amorphous HfO2 with an OH coverage of 6.7 nm⁻², etch step *Hf + *OH + HCl(g) → *Hf-Cl + H2O(g) (HCl turning OH into H2O), 1.19 nm² cell
functional: RPBE//r2SCAN+rVV10
remark: not checked against measurements; a barrierless path may exist; a better way to the gas may need less; a higher saddle may lie on the way; a lower path may exist; one patch of a glass that a learned potential made; the saddle covers only a later part of the step
overall barrier (largest rise from any state to a later one, desorption included): 0.32 eV

inward migration of atomic hydrogen at the (111) surface of platinum, the most weakly bound atom of an adsorbed layer of 10.6 H atoms/nm² (5 per cell), with the others left on the surface, from its most stable site on the surface to that up to 2.15 Å deep
functional: r2SCAN+rVV10 on rescaled rev-vdW-DF2 geometries
remark: not checked against measurements
overall barrier (without zero-point energy): 0.93 eV

sulfur in-diffusion at the Si/Ti-terminated C54-TiSi2(131) surface, axes a < b < c, 1.4 S atoms/nm², from its most stable site on the surface to that 2.15 to 4.3 Å deep
functional: r2SCAN+rVV10 on rescaled rev-vdW-DF2 geometries
remark: not checked against measurements; the saddle leads to a state with a displaced host atom
overall barrier (without zero-point energy): 5.46 eV

near-surface diffusion of N deeper into Ni/Si-terminated NiSi(010), axes b < a < c, 1.7 N atoms/nm², from its most stable site on the surface to that up to 2.15 Å deep
functional: r2SCAN+rVV10 on rescaled rev-vdW-DF2 geometries
remark: not checked against measurements; a whole plane shifted sideways, so it may depend on the slab's size
overall barrier (without zero-point energy): 2.40 eV

fluorinated bixbyite In2O3(111), with 3.4 F per nm², ligand transfer F* + SiCl2(CH3)2 → Cl* + SiFCl(CH3)2, which hands Cl to a top In atom (originally bonded to 3 O and 3 F), 1.78 nm² cell
functional: rev-vdW-DF2//r2SCAN+rVV10
remark: r2SCAN+rVV10 missed its lab check on barriers; a more strongly bound state lies off this path; the reagent may bind far more strongly at the surface's O
overall barrier (largest rise from any state to a later one, desorption included): 0.84 eV

ScF3(100) surface at a six-coordinate site, ligand transfer F* + HCl → Cl* + HF, which hands Cl to a top Sc atom (originally bonded to 6 F), 1.62 nm² cell
functional: r2SCAN+rVV10
remark: this method missed its lab check on barriers; a barrierless path may exist; a higher saddle may lie on the way; a lower path may exist; a more strongly bound state lies off this path
overall barrier (largest rise from any state to a later one, desorption included): 1.28 eV

α-cristobalite SiO2(101) with 4.9 Q3 silanols (single Si-OH) per nm², reaction O-Cr(acac)2* + H2O → O-Cr(OH)(acac)* + Hacac (co-reactant's ligand exchange; following O-H* + Cr(acac)3 → O-Cr(acac)2* + Hacac; the grafted Cr is bonded to one O and one OH of the surface), 1.63 nm² cell
functional: RPBE//r2SCAN+rVV10
remark: r2SCAN+rVV10 missed its lab check on barriers; a lower path may exist; the path ends above the lowest product, and the step's own rise may be far lower; the saddle may be that of another motion
overall barrier (largest rise from any state to a later one, desorption included): 1.44 eV

H-Si(110) surface with each top Si atom singly terminated, etch step (*Si)(*SiH)2Si• + F2(g) → (*Si)(*SiH)2SiF + F(g) (the dangling bond taking F from F2), 1.25 nm² cell
functional: HSE06-D3(BJ)//r2SCAN+rVV10
remark: this method missed its lab check on barriers; no saddle was found; other bonds change too; semilocal DFT tends to lower or remove radicals' barriers
overall barrier (largest rise from any state to a later one, desorption included): 3.47 eV

inward migration of atomic oxygen at the (10-11) surface of ruthenium, the most weakly bound atom of an adsorbed layer of 4.5 O atoms/nm² (3 per cell), with the others left on the surface, from its most stable site up to 2.15 Å deep to that 2.15 to 4.3 Å deep
functional: RPBE on rescaled rev-vdW-DF2 geometries
remark: not checked against measurements
overall barrier (without zero-point energy): 2.55 eV

near-surface outward diffusion of atomic H in the Al-terminated Al3Ta(110) slab, 1.4 H atoms/nm², from its most stable site 2.15 to 5 Å deep to that up to 2.15 Å deep
functional: rev-vdW-DF2
remark: not checked against measurements
overall barrier (without zero-point energy): 0.34 eV
zero-point correction to the barrier: 0 eV
rate prefactor (300 °C): 7.4e+12 s⁻¹

outward diffusion of N at the Si-terminated IrSi(011) surface, axes b < a < c, the most weakly bound atom of an adsorbed layer of 5.1 N atoms/nm² (4 per cell), with the others left on the surface, from its most stable site up to 2.15 Å deep to that on the surface
functional: RPBE on rescaled rev-vdW-DF2 geometries
remark: not checked against measurements; the layer reconstructs the surface, and other reconstructions may be lower; a whole plane shifted sideways, so it may depend on the slab's size; metastable, as a structure with another adatom moved lies lower; the saddle leads to a state with another adatom moved
overall barrier (without zero-point energy): 1.39 eV

inward migration of atomic hydrogen at the (100) surface of copper, the most weakly bound atom of an adsorbed layer of 10.2 H atoms/nm² (6 per cell), with the others left on the surface, from its most stable site on the surface to that up to 2.15 Å deep
functional: rev-vdW-DF2
remark: not checked against measurements; metastable, as a structure with another adatom moved lies lower; a lower minimum on the outer side makes the barrier from there higher; the saddle leads to a state with another adatom moved
overall barrier (without zero-point energy): 0.30 eV

amorphous AlOF, ligand transfer F* + SiCl(CH3)3 → Cl* + SiF(CH3)3, which hands Cl to a top Al atom (originally bonded to 4 F and 2 O), 1.39 nm² cell
functional: r2SCAN+rVV10
remark: this method missed its lab check on barriers; a more strongly bound state lies off this path; one site of one small amorphous model; the starting site has a lower form
overall barrier (largest rise from any state to a later one, desorption included): 1.29 eV

outward diffusion of N at the ferromagnetic Co(0001) surface, the most weakly bound atom of an adsorbed layer of 4.2 N atoms/nm² (2 per cell), with the others left on the surface, from its most stable site 2.15 to 4.3 Å deep to that up to 2.15 Å deep
functional: rev-vdW-DF2
remark: not checked against measurements
overall barrier (without zero-point energy): 1.46 eV
zero-point correction to the barrier: -0.02 eV
rate prefactor (300 °C): 7.4e+12 s⁻¹

inward nitrogen diffusion at NiAl(100) (Al-terminated), the most weakly bound atom of an adsorbed layer of 10.6 N atoms/nm² (7 per cell), with the others left on the surface, from its most stable site on the surface to that up to 2.15 Å deep
functional: BEEF-vdW on rescaled rev-vdW-DF2 geometries
remark: not checked against measurements
overall barrier (without zero-point energy): 6.00 eV

amorphous InGaZnO4 with an OH coverage of 6.9 nm⁻², etch step *Ga + *OH + HCl(g) + H2O(g) → *Ga-Cl + H2O(g) + H2O(g) (HCl turning OH into H2O, with H2O as the proton's relay, with its Cl going to Ga), 1.16 nm² cell
functional: r2SCAN+rVV10
remark: not checked against measurements; a higher saddle may lie on the way; no saddle was found; one patch of a glass that a learned potential made; the barrier from the intact adsorbed state is unknown; the surface is metastable, as it has a lower form
overall barrier (largest rise from any state to a later one, desorption included): 1.24 eV

upward diffusion of subsurface carbon at the Si/Ti-terminated (210) facet of TiSi, axes b < c < a, 1.0 C atoms/nm², from its most stable site 2.15 to 4.3 Å deep to that up to 2.15 Å deep
functional: BEEF-vdW on rescaled rev-vdW-DF2 geometries
remark: not checked against measurements
overall barrier (without zero-point energy): 1.42 eV

α-phase Al2O3(0001) surface after hydroxylation, with an areal density of bridging OH of 15.3 nm⁻², reaction CoCp(CO)2 → Co(C5H5)(CO)* + CO (neutral ligand's displacement), 1.37 nm² cell
functional: HSE06-D3(BJ)//r2SCAN+rVV10
remark: not checked against measurements; a spin crossing wasn't calculated
overall barrier (largest rise from any state to a later one, desorption included): 1.65 eV

InF3(01-12) surface, ligand transfer F* + SiCl3(CH3) → Cl* + SiFCl2(CH3), which hands Cl to a top In atom (originally bonded to 6 F), 1.17 nm² cell
functional: HSE06-D3(BJ)//r2SCAN+rVV10
remark: r2SCAN+rVV10 missed its lab check on barriers; a more strongly bound state lies off this path
overall barrier (largest rise from any state to a later one, desorption included): 0.34 eV

outward diffusion of F at the Si-terminated NiSi2(111) surface, the most weakly bound atom of an adsorbed layer of 5.9 F atoms/nm² (3 per cell), with the others left on the surface, from its most stable site 2.58 to 5.16 Å deep to that up to 2.58 Å deep
functional: r2SCAN+rVV10 on rescaled rev-vdW-DF2 geometries
remark: not checked against measurements; a whole plane shifted sideways, so it may depend on the slab's size
overall barrier (without zero-point energy): 0.75 eV

MgF2(110) surface, ligand transfer F* + SnCl4 → Cl* + SnFCl3, which hands Cl to a top Mg atom (originally bonded to 5 F), 1.58 nm² cell
functional: rev-vdW-DF2//r2SCAN+rVV10
remark: r2SCAN+rVV10 missed its lab check on barriers; a higher saddle may lie on the way; a lower path may exist; the product has a lower form; the saddle may be that of another motion
overall barrier (largest rise from any state to a later one, desorption included): 2.46 eV

inward migration of atomic boron at the (100) surface of tungsten, 1.2 B atoms/nm², from its most stable site on the surface to that up to 2.15 Å deep
functional: RPBE on rescaled rev-vdW-DF2 geometries
remark: not checked against measurements; the saddle leads to a state with a displaced host atom
overall barrier (without zero-point energy): 2.44 eV

outward diffusion of N at the Al-terminated γ-TiAl(110) surface, indices of the four-atom cell, 1.5 N atoms/nm², from its most stable site up to 2.15 Å deep to that on the surface
functional: rev-vdW-DF2
remark: not checked against measurements
overall barrier (without zero-point energy): 1.90 eV
zero-point correction to the barrier: -0.02 eV